DFT results

tetragonal ZrO2, +2% strain applied along the [110] axis
functional: PBE0@PBE
calculated electronic band gap: 6.61 eV
experimental value: unstrained ZrO2 (tetragonal, P42/nmc): band gap = 5.8 eV

TiSSe (P63mc)
functional: optB88-vdW
calculated electronic band gap: 0.00 eV